Simulation summary

HSEsol predicts that IrZn7Ge8As12P4 (P1) has a magnetization M of 0.01 μB/atom.
the study of doping limits (r²SCAN, against HSE06's band edges) predicts that KZn4P3 (R-3m) has an n-type dopability limit below the conduction-band minimum (CBM) of 0.40 eV and a Fermi-level limit for hole doping, measured upward from the top of the valence band of -0.42 eV.
r²SCAN+rVV10 gives CaZn2Si2 (0 2 1) (C2/m) a surface energy γ of 0.93 J/m2.
DFT-r2SCAN predicts that MoCo2B4 (Immm) has a crystal density of 7.53 g/cm^3, an energy relative to competing phases of 12 meV/atom, an E_coh per atom of 6.04 eV/atom and a density of states at the Fermi energy of 0.26 per eV per atom.